First-principles data

CuRu2Ti3 in P4/mmm, Pd-for-Cu substitution (Pd_Cu), 1/4 substitution by PBEsol => density of states within about 0.4 eV of the Fermi level 0.672 states/eV per atom
La6AsS5 in C2/m by r2SCAN => volume 26.2 Å³/atom
SbSe2 in C2/m by HSE06+D3 => calculated band gap 1.31 eV
rock-salt PbTe in Fm-3m, Sn substituting for Te, 1 in 16 by TASK (remark: doubtful: the moment doesn't fit the electron count, so bands are partly filled on this k-mesh) => net spin moment of the cell 1 μB, largest spin moment on one atom 0.300 μB
Zr2Si in I4/mmm, (001) surface, 7.6 Å film by r²SCAN+SOC => surface energy 1.85 J/m2
InSb5Se4Te5 in Cm, sheet, 2 layers by r²SCAN+D3(BJ) (remark: doubtful) => ionization energy 4.85 eV
PtHf4S10 in C2/m by PET-OMAD-S (machine-learned potential) (remark: doubtful: it includes the strain energy of another functional's geometry) => formation energy -1.34 eV/atom
Ga2Zn3Ag2(001) in C2/m, 6.5 Å thick by GAM => calculated band gap 0.00 eV